Simulation summary

crystal & symmetry & system & functional & remark & result \\
\hline
SrAu2SnS4 & No. 23 & (100) facet, t_film = 9.7 Å & GGA-PBEsol & - & conduction band minimum below the vacuum level 4.20 eV \\
MoRhPt & No. 107 & (110) facet, t_film = 7.7 Å & r²SCAN & - & calculated energy band gap 0.00 eV \\
MgVRu2 & No. 123 & (110) facet, t_film = 4.2 Å & HSE & - & work function φ 4.50 eV \\
NbPtSi & Pnma & Co substituting for Pt, 12.5% Co & r²SCAN+SOC & - & DOS within ~0.4 eV of EF 0.523 states/eV per atom \\
Ti5RhCo4 & P4/mmm & (101) surface, 11.5 Å film & BEEF-vdW & - & magnetic moment 0.19 μB/atom \\
Bi2VSbO8 & No. 82 & - & optB88-vdW & - & direction-averaged hole mass mh (harmonic mean) 1.273 m₀ \\
Mo2VO6 & No. 136 & neutral point defect v_O (site 1 of 2), relative to the pure elements, supercell of 36 atoms & r²SCAN+rVV10 & doubtful: it includes the strain energy of another functional's geometry & defect formation enthalpy ΔHf 5.31 eV \\
YScInN3 & No. 129 & - & GGA-PBEsol & - & calculated direct gap Eg,dir 0.404 eV \\